Computed values

gaseous GeH3(hmds), name: (bis(trimethylsilyl)amino)germane; ωB97M-V//ωB97X-D3(BJ) (remark: the ion is at best metastable); Ge 4p character of the excess-electron orbital in the relaxed anion: 40 %; Ge 4s character of the excess-electron orbital in the relaxed anion: 16 %; H 1s character of the excess-electron orbital in the relaxed anion: 16 %; N 2p character of the excess-electron orbital in the relaxed anion: 15 %; r.m.s. radius of the attached electron's orbital in the geometry-optimised anion: 2.2 Å